According to HSE06+D3, CdI2-type titanium dichloride has a calculated VBM–CBM gap of 2.4 eV.
According to r²SCAN+rVV10, SiO(SeO3) in Pna21 has a V/N of 14 Å³/atom.
At the r²SCAN+rVV10 level, Pr4InTe3 in Pm-3m, no. 221 (remark: 4f moments left out) shows a net magnetic moment μ of 0.0 μB per atom.
According to r²SCAN+rVV10, cesium hexabromotantalate(V) in R-3, no. 148 has a mass density of 5.02 g/cm³, a decomposition energy (negative if stable) of 12 meV per atom and an atomization energy per atom of 3.61 eV per atom.
According to r²SCAN+rVV10, Ba2OSe in P4/nmm, no. 129 has an E_f of -2.6 eV per atom.
At the r2SCAN level, Ca6La6ScGa6Al6Hf6SbO48 in P1, no. 1 shows an E_f of -3.3 eV per atom.
According to r²SCAN+U, Cu2HgO4 in I41/a has a V/N of 11 Å³/atom.
According to Boltzmann equation in PET-MAD, on a structure that the potential relaxed and DFT didn't, HfOsTe in F-43m, no. 216 (temperature: 300) has a proportion of lattice thermal conductivity due to interband phonon tunnelling at 300 K (Boltzmann transport, machine-learned interatomic potential) of 0.66 %, a MLIP-BTE ratio of four-phonon to total scattering for heat-conducting modes at T = 300 K of 4.3 %, a phonon MFP at 50% of cumulative κ_L at 300 K from the Boltzmann transport equation with an MLIP of 28.7 nm, a κ_L along a at 300 K (MLIP, BTE) of 11.54 W m-1 K-1, a BTE-calculated LTC along the b axis at 300 K using a machine-learning force field (MLFF) of 11.54 W m-1 K-1 and a c-axis lattice thermal conductivity at 300 K from the Boltzmann transport equation with a machine-learned potential of 11.54 W m-1 K-1.
At the r2SCAN level, Mg19Zn8N18 in R3m shows a modulus of rigidity (G) of 78 GPa and a Young's modulus of elasticity of 195 GPa.
According to r²SCAN+rVV10, AlTeI in Pnma has a modulus of rigidity (G) of 7 GPa and a Young's modulus of elasticity of 18 GPa.
According to r²SCAN+rVV10, SiBCP in R3m, no. 160 has a mass density of 3.09 g/cm³ and an atomization energy per atom of 5.87 eV per atom.
At the HSEsol level, Li2Ti3Pd2AuIn3 in Imm2, no. 44 shows a calculated VBM–CBM gap of 0.8 eV.
According to r2SCAN, Cr3C2N in P-62m has a calculated VBM–CBM gap of 0.0 eV.
According to r²SCAN+U, iron(II) sulfate in Pnma, no. 62 has a bulk modulus K of 76 GPa.
At the r²SCAN+U level, Cr3O5 in P-1, no. 2 shows a mass density of 4.60 g/cm³ and a decomposition energy (negative if stable) of 88 meV per atom.
At the r2SCAN level, Li2MgNb4O8 in P2/m, no. 10 shows a r2SCAN-calculated ε_inf of 8.16.